When K3Nb(O2)4 (potassium tetraperoxoniobate) in I-42m, #121 is calculated with at 1064 nm, r²SCAN carried to HSE06's gap by Miller's rule, the largest d for like polarisations at 1064 nm is 0.52 pm/V, the powder's d at 1064 nm is 0.38 pm/V and the phase-matched d²/n³ at 1064 nm is 0.00 pm²/V².